DFT results

According to DFT-PBEsol, diffusion of the Ti vacancy along the Σ11 (113)[1-10] symmetric tilt grain boundary in rock-salt TiN (remark: not checked against measurements) has an energy barrier to migration along [332̄] of 2.46 eV.
At the DFT (r2SCAN) level, Bi migration by the vacancy mechanism in NbB2 in P6/mmm (on Nb's site, paired with a vacancy of Nb) (remark: not checked against measurements; the ideal crystal is unstable in this method; activation energies built on it missed their lab check) shows an in-plane migration barrier, (001) plane of 5.75 eV, an upper bound on the barrier to 3D long-range migration, Em of 7.68 eV and a highest transition-state energy among the impurity hops, referenced to the ground-state impurity–vacancy complex of 2.00 eV.
At the RPBE level, diffusion of the interstitial B along the Σ11 (113)[1-10] symmetric tilt grain boundary in fluorite NiSi2 (remark: not checked against measurements; a path might leave an antisite behind; some host atoms leave their sites in the lowest form) shows an energy barrier to migration along [11̄0] of 1.06 eV, an excess migration barrier over bulk for the easiest direction of 0.87 eV and a migration barrier in the easiest direction minus the bulk's, plus the segregation energy of -1.78 eV.
According to PBEsol on r²SCAN geometries, Pt migration by the vacancy mechanism in NbC in Fm-3m (on C's site, paired with a vacancy of C) (remark: not checked against measurements; the ideal crystal is unstable in this method; activation energies built on it missed their lab check) has a migration energy for three-dimensional diffusion of 3.06 eV and a highest transition-state energy among the impurity hops, referenced to the ground-state impurity–vacancy complex of 2.59 eV.
According to PBEsol on r²SCAN geometries, vanadium diffusing interstitially in NiSi (nickel monosilicide) in Pnma (b is the shortest and c the longest lattice vector) (remark: not checked against measurements) has an activation energy for migration in the [010] direction of 2.43 eV, an upper bound on the migration barrier within the (001) plane of 2.71 eV, an upper bound on the barrier to 3D long-range migration, Em of 2.80 eV, a transition-state solution energy of V, highest saddle, vs. elemental bulk V of 4.31 eV, an energy of the true interstitial relative to the lowest-energy configuration, in which it occupies a host site of 1.85 eV and an Em for the direct interstitial mechanism, solute never residing on a host site of 0.86 eV.
At the DFT (r2SCAN) level, vacancy-assisted Fe migration in MoN (molybdenum mononitride) in Pnma (Mo-site substitution plus Mo vacancy, b < c < a cell convention) (remark: not checked against measurements; the perfect host can distort, which makes this less sure; activation energies built on it missed their lab check) shows an activation energy for migration in the [010] direction of 2.34 eV, an upper bound on the migration barrier within the (100) plane of 2.68 eV, an upper bound on the barrier to 3D long-range migration, Em of 3.04 eV and a highest transition-state energy among the impurity hops, referenced to the ground-state impurity–vacancy complex of 1.28 eV.
At the DFT (r2SCAN) level, diffusion of the interstitial F in bulk C54 TiSi2 (remark: this method missed its lab check; some host atoms leave their sites in the lowest form) shows a barrier to migration of 0.35 eV.
According to PBEsol on r²SCAN geometries, Be migration by the vacancy mechanism in Mo3Al in Pm-3n (starting from Be on Mo's site and a vacancy of Mo, whose lowest pair has Be moved to Al's site) (remark: not checked against measurements; an upper bound; activation energies built on it missed their lab check) has a migration energy for three-dimensional diffusion of 2.84 eV and a highest transition-state energy among the impurity hops, referenced to the ground-state impurity–vacancy complex of 2.16 eV.
According to optB86b-vdW on r²SCAN geometries, vacancy-assisted Nb migration in HfC (hafnium carbide) in Fm3̄m (on the Hf sublattice, in a pair with one Hf vacancy) (remark: not checked against measurements; activation energies built on it missed their lab check) has a migration energy for three-dimensional diffusion of 6.15 eV and a highest transition-state energy among the impurity hops, referenced to the ground-state impurity–vacancy complex of 6.15 eV.
At the DFT (r2SCAN) level, Sb diffusing interstitially in TaN (tantalum nitride) in P6̄m2 (remark: not checked against measurements) shows an in-plane migration barrier, (001) plane of 5.08 eV, an upper bound on the barrier to 3D long-range migration, Em of 6.12 eV, a transition-state solution energy of Sb, highest saddle, vs. elemental bulk Sb of 19.88 eV, an energy of the true interstitial relative to the lowest-energy configuration, in which it occupies a host site of 3.16 eV and an Em for the direct interstitial mechanism, solute never residing on a host site of 2.35 eV.
At the optB86b-vdW on r²SCAN geometries level, Rh migration by the vacancy mechanism in Ni2Al3 in P-3m1 (on Al's site, paired with a vacancy of Al) (remark: not checked against measurements; activation energies built on it missed their lab check) shows an in-plane migration barrier, (001) plane of 1.40 eV, an upper bound on the barrier to 3D long-range migration, Em of 1.63 eV and a highest transition-state energy among the impurity hops, referenced to the ground-state impurity–vacancy complex of 1.43 eV.
According to optB86b-vdW on r²SCAN geometries, Fe diffusing interstitially in WC (tungsten carbide) in P6̄m2 (remark: not checked against measurements) has an in-plane migration barrier, (001) plane of 2.78 eV, an upper bound on the barrier to 3D long-range migration, Em of 4.71 eV and a transition-state solution energy of Fe, highest saddle, vs. elemental bulk Fe of 8.73 eV.
At the optB86b-vdW on r²SCAN geometries level, Li migration by the vacancy mechanism in Re in P63/mmc (on Re's site, paired with a vacancy of Re) (remark: not checked against measurements) shows a migration energy for three-dimensional diffusion of 1.66 eV, a highest transition-state energy among the impurity hops, referenced to the ground-state impurity–vacancy complex of 0.87 eV and an Eb(solute–vacancy), with Eb > 0 for attraction of 0.14 eV.
At the DFT-PBEsol level, the Pd vacancy on MnP-structured PdSi(001) with Si termination (unreconstructed surface, lowest-energy termination) (remark: the same calculation in r2SCAN missed its lab check on pure metals' adatoms; its lowest form is Si vacancy plus Pd vacancy plus Si adatom; a lower path may exist; a lower form of the defect may exist; may depend on the cell's size; this ideal face wouldn't be stable in equilibrium) shows a migration energy barrier in the [010] direction of 1.83 eV, a barrier height for diffusion in the [010] direction (lowest metastable state on the path taken as zero) of 0.92 eV and an ETS − E(unreconstructed defect) for migration along [010] of 1.61 eV.
At the RPBE on r²SCAN geometries level, vacancy-assisted K migration in ZrSi₂ (zirconium disilicide) in Cmcm (replacing Si, paired with a vacancy on the Si sublattice, axis lengths c < a < b) (remark: not checked against measurements; activation energies built on it missed their lab check) shows an activation energy for migration in the [100] direction of 1.73 eV, an upper bound on the migration barrier within the (010) plane of 1.77 eV, an upper bound on the barrier to 3D long-range migration, Em of 3.03 eV and a highest transition-state energy among the impurity hops, referenced to the ground-state impurity–vacancy complex of 1.73 eV.
According to optB86b-vdW on r²SCAN geometries, vacancy-assisted Cd migration in Au (gold) in Fm3̄m (on the Au sublattice, in a pair with one Au vacancy) (remark: not checked against measurements) has a migration energy for three-dimensional diffusion of 0.54 eV, a highest transition-state energy among the impurity hops, referenced to the ground-state impurity–vacancy complex of 0.42 eV and an Eb(solute–vacancy), with Eb > 0 for attraction of 0.03 eV.
According to RPBE on r²SCAN geometries, Hf migration by the vacancy mechanism in Ti2N in P42/mnm (on Ti's site, paired with a vacancy of Ti) (remark: not checked against measurements; activation energies built on it missed their lab check) has an activation energy for migration in the [001] direction of 2.28 eV, an upper bound on the barrier to 3D long-range migration, Em of 2.31 eV and a highest transition-state energy among the impurity hops, referenced to the ground-state impurity–vacancy complex of 2.23 eV.
According to optB86b-vdW on r²SCAN geometries, Os migration by the interstitial mechanism in MoSi2 in I4/mmm (remark: not checked against measurements) has an in-plane migration barrier, (001) plane of 2.14 eV and a migration energy for three-dimensional diffusion of 2.57 eV.
At the optB86b-vdW on r²SCAN geometries level, vacancy-assisted Mo migration in RuSi (ruthenium monosilicide) in Pm3̄m (on the Ru sublattice, in a pair with one Ru vacancy) (remark: not checked against measurements; an upper bound; activation energies built on it missed their lab check) shows a migration energy for three-dimensional diffusion of 3.33 eV and a highest transition-state energy among the impurity hops, referenced to the ground-state impurity–vacancy complex of 3.25 eV.
At the RPBE level, diffusion of the pair of substitutional P and a vacancy on Si sites in bulk C11b WSi2 (remark: not checked against measurements) shows a barrier to migration of 0.89 eV.
At the DFT (r2SCAN) level, F migration by the interstitial mechanism in ZrSiO4 in I41/amd (path: the lowest for long-range travel along one line, charge +1) (remark: not checked against measurements) shows an activation barrier for hopping of 1.70 eV.
At the PBEsol on r²SCAN geometries level, Ir diffusing interstitially in TiAlN₂ (titanium aluminum nitride) in I4₁/amd (alloy with ordered site occupancies) (remark: not checked against measurements) shows an activation energy for migration in the [100] direction of 2.00 eV, a migration energy for three-dimensional diffusion of 2.12 eV and a transition-state solution energy of Ir, highest saddle, vs. elemental bulk Ir of 11.39 eV.
At the RPBE on r²SCAN geometries level, vacancy-assisted Os migration in Mo₂C (dimolybdenum carbide) in Pbcn (substituting for Mo, with an Mo vacancy partner, cell setting a < c < b) (remark: not checked against measurements; activation energies built on it missed their lab check) shows an in-plane migration barrier, (010) plane of 2.74 eV, an upper bound on the barrier to 3D long-range migration, Em of 2.83 eV and a highest transition-state energy among the impurity hops, referenced to the ground-state impurity–vacancy complex of 2.49 eV.
According to optB86b-vdW on r²SCAN geometries, Ta migration by the interstitial mechanism in TiB2 in P6/mmm (remark: not checked against measurements) has an in-plane migration barrier, (001) plane of 3.61 eV and an upper bound on the barrier to 3D long-range migration, Em of 4.27 eV.